Calculated properties

Crystal, Case, Functional, Remark, F 1s binding energy shift relative to F bonded to C in gas-phase C2F4 [eV], Initial-state component of the F 1s binding energy shift with respect to F bound to C in gaseous C2F4 [eV], Screening contribution to the F 1s binding energy shift with respect to F bound to C in gaseous C2F4 [eV]
(101) surface of α-cristobalite SiO2 with a single-silanol density of 4.9 nm⁻², "F atom (in C2F4; bonded to C; one of 4 alike) of reacted C2F4 (turned into C2HF4O (with OH from the slab, on Si)), coverage 0.61 × 10¹⁴ cm⁻²", r2SCAN ΔSCF on r2SCAN+rVV10 geometries, not checked against measurements; other products may be lower, -2.20, -0.94, -1.26